We ran HSE06 on Sr₄PbTeSe₄ [#87] and found that its calculated smallest direct gap is 2.348 eV.

When KGeSb [#186] is calculated with HISS, the calculated smallest direct gap is 1.060 eV and the hole effective mass (harmonic mean over directions) is 0.319 m0.

When TaRhIrAl [#47] is calculated with LDA, the density of states within about 0.2 eV of the Fermi energy is 0.729 states/eV per atom and the average vF is 3.980 10⁵ m/s.

When BaRhAs₂ [#166] is calculated with HSE06, the volume is 22 Å3/atom.